Computed values

ALD surface step NH<sub>3</sub>* + F* → NH<sub>2</sub>* + HF* on Ir(211) with 12.8 nm⁻² of preadsorbed F, 1.09 nm² surface supercell; harmonic transition-state theory on r2SCAN+rVV10//rev-vdW-DF2 (remark: the same calculation in rev-vdW-DF2 missed its lab check on clean surfaces' barriers; the layer rearranges into a higher form than its reference, and a lower one may exist); base-10 logarithm of the per-site forward rate constant in s⁻¹ at 200 °C and unit coverages: 5.1; base-10 logarithm of the per-site forward rate constant in s⁻¹ at 300 °C and unit coverages: 6.6; base-10 logarithm of the per-site forward rate constant in s⁻¹ at 400 °C and unit coverages: 7.7
dissociation of adsorbed HCOOH into adsorbed COOH and H on O-precovered Ru(0001) (5.9 O atoms per nm²), 1.02 nm² surface supercell; harmonic transition-state theory on r2SCAN+rVV10//rev-vdW-DF2 (remark: the same calculation in rev-vdW-DF2 missed its lab check on clean surfaces' barriers; the barrier may be too high, as the path starts above the reactants' lowest state); 200 °C forward rate constant, log10(k/s⁻¹): 5.4; 300 °C forward rate constant, log10(k/s⁻¹): 6.6; 400 °C forward rate constant, log10(k/s⁻¹): 7.5; log10 of the backward rate constant in site⁻¹ s⁻¹ at 300 °C and unit coverages: 5.4
the reaction CH3CH2OH* → CH3CHOH* + H* on Rh(111) precovered with 1.9 (Cp) per nm², 1.57 nm² cell; harmonic transition-state theory on r2SCAN+rVV10//rev-vdW-DF2 (remark: the same calculation in rev-vdW-DF2 missed its lab check on clean surfaces' barriers; the slab's lower magnetic state isn't used); 200 °C forward rate constant, log10(k/s⁻¹): 7.6; 300 °C forward rate constant, log10(k/s⁻¹): 8.6; 400 °C forward rate constant, log10(k/s⁻¹): 9.3; log10 of the backward rate constant in site⁻¹ s⁻¹ at 300 °C and unit coverages: 6.2
H<sub>2</sub> dissociation (H<sub>2</sub>* → 2 H*) on Mo(110) with 1.8 preadsorbed CH<sub>2</sub>CHCHCH<sub>2</sub> per nm², 1.12 nm² surface supercell; harmonic transition-state theory on rev-vdW-DF2 (remark: this method missed its lab check on clean surfaces' barriers; the layer has a lower arrangement that the search missed); 200 °C forward rate constant, log10(k/s⁻¹): 11.9; 300 °C forward rate constant, log10(k/s⁻¹): 12.1; 400 °C forward rate constant, log10(k/s⁻¹): 12.3; log10 of the backward rate constant in site⁻¹ s⁻¹ at 300 °C and unit coverages: 2.5; log10 γ (reaction probability per gas-phase collision with the surface, no blocking by the layer, 300 °C): 0.0